Calculated properties

Crystal  Symmetry  Method  Result
As2 Sc1 Y1  No. 166  r²SCAN  resistivity times mean free path along worst axis 69.0 ×10⁻¹⁶ Ω m²
Cl1 F6 H1 K2  No. 2  r²SCAN  electrons per atom (filled shells, F 2p) 5.5; band centre from the valence band top (filled shells, F 2p) -2.10 eV